β-Si<sub>3</sub>N<sub>4</sub>, silicon antisite on the nitrogen site complexed with a carbon atom occupying a nitrogen lattice site (Si<sub>N</sub>–C<sub>N</sub>), charge +1, spin 1/2, on the N site with 3 Si at a mean 1.73 Å and the N site with 3 Si at a mean 1.73 Å, about C1 symmetry, nucleus: N with 3 Si at 1.70 to 1.76 Å, 2.81 Å from the atom with the most spin
functional: r²SCAN on HSE06 geometries
remark: this charge is never the stable one
¹⁴N nuclear quadrupole coupling constant: -1.61 MHz
net spin within the atom's Voronoi cell: 0.103 electrons

2H-AlN, calcium atom occupying an aluminum lattice site complexed with a beryllium atom occupying an aluminum lattice site (Ca<sub>Al</sub>–Be<sub>Al</sub>), charge -1, spin 1/2, about C1 symmetry, nucleus: N with 1 Be at 1.79 Å, 2 Al at 1.90 to 1.92 Å and 1 Ca at 2.21 Å, with the most spin
functional: r²SCAN on HSE06 geometries
¹⁴N nuclear quadrupole coupling constant: 4.71 MHz
net spin within the atom's Voronoi cell: 0.716 electrons

hexagonal BN, oxygen atom occupying a nitrogen lattice site complexed with a boron antisite on the nitrogen site (O<sub>N</sub>–B<sub>N</sub>), at the measured lattice, charge 0, spin 1/2, about C1 symmetry, nucleus: N with 3 B at 1.44 to 1.45 Å, 3.27 Å from the atom with the most spin, the lower in isotropic coupling's size of 2 such
functional: r²SCAN on HSE06 geometries
¹⁴N nuclear quadrupole coupling constant: -0.06 MHz
net spin within the atom's Voronoi cell: 0.017 electrons

wurtzite GaN [P63mc], interstitial Rh, charge 0, spin 1/2, about C1 symmetry, nucleus: N with 3 Ga at 1.85 to 2.10 Å and 1 Rh at 1.92 Å, 1.92 Å from the atom with the most spin
functional: PBEsol on HSE06 geometries
remark: the sign means little, as η is near 1
¹⁴N nuclear quadrupole coupling constant: -0.96 MHz